Calculations on LuCoPO (space group P4/nmm) (biaxially strained by +1.5% in the (001) plane, cell otherwise fixed) with DFT (r2SCAN) yield a net magnetization of 0.1 μ_B/atom.
With DFT-PBEsol, we obtain for Lu2OSeF2 (space group R-3m) ((11-20)-plane biaxial strain: -1%) (remark: without LO-TO splitting) a maximum zone-center phonon frequency (no LO-TO splitting) of 539 cm^-1.
Calculations on TiTa2Si6 (space group C222) with PBEsol+DMFT yield a maximum PM-phase persistent d-shell moment of 0.052 μ_B and a maximum equal-time d-shell moment of 1.627 μ_B.
Calculations on ordered Mg0.25Hg0.5Zn0.25Te (space group P-4m2) with PET-OMat-S (machine-learned potential) yield a volume of 34 Å³/atom.
Calculations on B5PAsSb3 (space group R3m) ((10-10)-plane biaxial strain: -0.75%) with hybrid DFT (HSE06) (remark: without LO-TO splitting) yield a maximum zone-center phonon frequency (no LO-TO splitting) of 786 cm^-1.
With DFT (LDA), we obtain for Au (space group R-3m) (remark: doubtful: it includes the strain energy of another functional's geometry) a structural energy difference ΔE relative to the fcc phase of 0.55 meV/atom.
With DFT-PBEsol, we obtain for Ag2ZnBr4 (space group I-4) a volume of 28 Å³/atom.
Experiment gives unstrained LaScO3 (Pnma) a static permittivity of 30 (298 K). With DFT-PBEsol, we obtain for orthorhombic LaScO3 (space group Pnma) ((001)-plane biaxial strain: +1.6%) a static dielectric constant κ of 33.
Calculations on PtAgCu6 (space group P4/mmm) with DFT (LDA) yield an electronic density of states near the Fermi level (within about 0.2 eV) of 0.259 states/eV per atom.
With DFT (r2SCAN), we obtain for K2SnH6 (space group P-3m1) a mass density of 2.615 g cm⁻³, a mean distance to the closest neighbouring atom of 2.089 Å, a unit-cell edge length a of 5.692 Å, a cell parameter along the c axis of 4.592 Å and an average Sn-site bond length (6 nearest neighbors) of 1.870 Å.
Calculations on RbKPdBr2Cl2 (space group P2/m) with AM05 yield a volume of 33 Å³/atom.
Calculations on ordered Cd0.25Zn0.75S0.5Se0.5 (space group Amm2) with GLLB-SC yield a computed Eg^dir of 2.193 eV.
Calculations on LaZnAl2Si (space group I4mm) with DFT-PBEsol yield a formation energy per atom of -0.5 eV/atom.
With DFT (LDA), we obtain for V3Se2 (space group I4/mmm) an electronic density of states near the Fermi level (within about 0.2 eV) of 0.706 states/eV per atom, a shear modulus (VRH average) of 37.59 GPa, an aggregate Young's modulus Y (VRH) of 96.26 GPa, an elastic stiffness constant C11 of 278.6 GPa, an elastic stiffness constant C12 of 83.72 GPa and an elastic stiffness constant C13 of 17.68 GPa.
With PBEsol+DMFT, we obtain for BiRhF6 (space group R-3) a maximum PM-phase persistent d-shell moment of 0.000 μ_B and a maximum equal-time d-shell moment of 0.794 μ_B.
With DD-RSH-CAM, we obtain for Be3CdSeTe3 (space group R3m) a computed Eg^dir of 2.076 eV.